First-principles data

HSE06 on r2SCAN+rVV10 geometries run on a free-standing (001) film of 6 cation layers cut from monoclinic (P21/c) ZrO2, with 1 HCl taken up on each face per 27 Å² cell (remark: not checked against measurements; sensitive to the arrangement of H; the k-mesh can miss a band edge) finished: electron affinity (from the bulk band edge, face with the higher vacuum level) = 3.15 eV, electron affinity (from the bulk band edge, face with the lower vacuum level) = 3.11 eV
r2SCAN+rVV10 run on isolated slab with 5 metal-atom layers built from bulk antipolar Pbca Hf0.5Zr0.5O2 in the (010) orientation, indexed on a 10.0 × 5.2 × 5.1 Å cell, Hf and Zr in alternate planes, bare (remark: not checked against measurements; the k-mesh can miss a band edge) finished: electron affinity (from the bulk band edge, face with the higher vacuum level) = 4.61 eV, electron affinity (from the bulk band edge, face with the lower vacuum level) = 3.73 eV
r2SCAN+rVV10 run on free-standing HfO2 slab (parent phase: polar orthorhombic Pca21, orientation: (010), cation layers: 4), polar axis c, with 2 × (O replaced by 2 F) on each face per 26 Å² cell (remark: not checked against measurements; it may have no barrier to the lower form; only metastable; the k-mesh can miss a band edge) finished: electron affinity (from the bulk band edge, face with the higher vacuum level) = 5.09 eV, electron affinity (from the bulk band edge, face with the lower vacuum level) = 2.78 eV